Calculated properties

Crystal & Case & Theory & Remark & Isotropic hyperfine constant a$_{iso}$ of ¹³⁹La [MHz] & Anisotropic ¹³⁹La hyperfine coupling constant b (A∥ = a + 2b) [MHz] \\
\hline
hexagonal La$_2$O$_3$ & aluminum–fluorine defect pair ($\mathrm{Al_{La}}$–$\mathrm{F_{O}}$), charge 0, spin 1/2, on the O site with 6 La at a mean 2.73 Å, about C1 symmetry, nucleus: La with 7 O at 2.33 to 2.74 Å, 6.68 Å from the atom with the most spin & PBEsol on HSE06 geometries & the cell is far too small for this state; the isotropic part lacks core polarization & 21.7 & -0.35 \\